Simulation summary

crystal	system	functional	remark	adsorption energy before reaction (negative if bound) [eV]	reaction energy (from the separated reactants to the product) [eV]
GaN(10-10) surface without adsorbates	reaction PH3(g) → PH2* + H* (dissociative adsorption; PH2 goes to the Ga atom and H to the N atom) at two bonded surface atoms (bare Ga and bare N), 1.32 nm² cell	HSE06-D3(BJ)//r2SCAN+rVV10	not checked against measurements	-1.13	-2.54